{"formula": "ScGa3Al2N6", "sg": "Cm", "xc": "r²SCAN", "E_f [eV per atom]": -1.17}
{"formula": "BAs", "sg": "P-6m2", "case": "nanosheet, 1 layer thick", "xc": "DFT-LDA", "E_f [eV per atom]": 0.49}
{"formula": "ordered Ta0.5Nb0.5WSO3", "sg": "Cm", "xc": "r²SCAN", "E_f [eV per atom]": -1.89}
{"formula": "TaMoN2", "sg": "P-3m1", "xc": "SevenNet-l3i5 (machine-learned potential)", "E_f [eV per atom]": -0.54}
{"formula": "ordered Mg0.2Zn0.4Cd0.4O", "sg": "Cm", "xc": "SevenNet-0 (machine-learned potential)", "E_f [eV per atom]": -1.52}
{"formula": "Fe2AsI", "sg": "P4mm", "case": "nanosheet, 1 layer thick", "xc": "MACE-MPA-0 (machine-learned potential)", "remark": "doubtful: it includes the strain energy of another functional's geometry", "E_f [eV per atom]": 0.17}
{"formula": "Mn2ZnAl", "sg": "P4/mmm", "xc": "PET-OMat-S (machine-learned potential)", "E_f [eV per atom]": -0.14}
{"formula": "Cu2Al3", "sg": "P-3m1", "xc": "PBE+D3(BJ)", "remark": "doubtful: it includes the strain energy of another functional's geometry", "E_f [eV per atom]": -0.13}